With r2SCAN+rVV10, we obtain for a (10-1)-oriented surface of BiInS3 (P2_1/m) a specific surface energy of 0.44 J/m2. Calculations on a (131)-oriented surface of Ba4P2O (Cmce) with r2SCAN yield a specific surface energy of 0.52 J/m2. Calculations on a (121)-oriented surface of Sc7Al3 (Immm) with r2SCAN yield a specific surface energy of 1.35 J/m2. Calculations on the (331) surface of D03 Ta3W (Fm-3m) with r2SCAN yield a specific surface energy of 3.02 J/m2. With r2SCAN, we obtain for a (311)-oriented surface of sulvanite-type Cu3TaS4 (remark: may be polar) a specific surface energy of 0.68 J/m2. Calculations on a (11-20)-oriented surface of rhombohedral BiAlO3 (R3c) with r2SCAN (remark: perhaps lowered by a distortion) yield a specific surface energy of 0.98 J/m2. Calculations on the (11-20) surface of Sr4IrO6 (R-3c) with r2SCAN yield a specific surface energy of 0.90 J/m2. With r2SCAN+U+rVV10, we obtain for a (10-11)-oriented surface of K2TiF6 (P-3m1) a specific surface energy of 0.32 J/m2. Calculations on a (112)-oriented surface of La3Mg7Tl4 (C2/m) with r2SCAN yield a specific surface energy of 0.82 J/m2. Calculations on the (-111) surface of Sr6Nb2O11 (P1) with r2SCAN+rVV10 (remark: perhaps lowered by a distortion) yield a specific surface energy of 1.21 J/m2. With r2SCAN, we obtain for the (116) surface of Ca2ScPt7P3 (I-4m2) a specific surface energy of 1.21 J/m2. With r2SCAN, we obtain for the (10-12) surface of V2Mn3Al (P-3m1) a specific surface energy of 2.09 J/m2. Calculations on a (001)-oriented surface of Zr5AlPb2 (I4/mcm) with r2SCAN yield a specific surface energy of 1.50 J/m2. With r2SCAN+rVV10, we obtain for a (211)-oriented surface of Ag8Se (I4/mmm) a specific surface energy of 1.05 J/m2. Calculations on the (100) surface of Hf2CuSi2 (P4/mbm) with r2SCAN yield a specific surface energy of 1.77 J/m2. With r2SCAN+rVV10, we obtain for the (112) surface of Ag5SbS4 (Cmc21) a specific surface energy of 0.53 J/m2. Calculations on a (010)-oriented surface of MgF2 (Pbcn) with r2SCAN yield a specific surface energy of 0.89 J/m2. With r2SCAN, we obtain for the (20-1) surface of Fe3Al8 (C2/c) a specific surface energy of 1.70 J/m2. Calculations on a (100)-oriented surface of AgV2O6 (P-1) with r2SCAN yield a specific surface energy of 0.58 J/m2. With r2SCAN, we obtain for the (021) surface of Pb4Zr3TiO12 (Pm) a specific surface energy of 0.99 J/m2. Calculations on the (011) surface of Ca5Ga6O14 (Cmc21) with r2SCAN yield a specific surface energy of 1.24 J/m2. With r2SCAN, we obtain for a (001)-oriented surface of MgCdZn2S4 (I-42m) a specific surface energy of 0.70 J/m2. With r2SCAN, we obtain for the (301) surface of filled skutterudite LaFe4As12 (Im-3) a specific surface energy of 1.19 J/m2. Calculations on the (001) surface of Ca2YIr4Ge4 (I-42m) with r2SCAN yield a specific surface energy of 1.35 J/m2. With r2SCAN+rVV10, we obtain for the (210) surface of AlSb (F-43m) a specific surface energy of 0.98 J/m2. Calculations on the (02-21) surface of HgZnTeSe (R3m) with r2SCAN+rVV10 yield a specific surface energy of 0.48 J/m2. With r2SCAN, we obtain for a (100)-oriented surface of PbLa2Te4 (I-42d) a specific surface energy of 0.35 J/m2. Calculations on the (110) surface of La2Pd2Al (Immm) with r2SCAN yield a specific surface energy of 0.99 J/m2. Calculations on a (100)-oriented surface of Sc4Te3 (I-43d) with r2SCAN yield a specific surface energy of 0.76 J/m2. Calculations on the (12-32) surface of Nb3Mo13 (R-3m) with r2SCAN yield a specific surface energy of 3.08 J/m2. With r2SCAN, we obtain for the (001) surface of Sr2TeF2 (I4/mmm) a specific surface energy of 0.66 J/m2. With r2SCAN, we obtain for a (21-30)-oriented surface of LuMgAg (P-62m) a specific surface energy of 1.15 J/m2.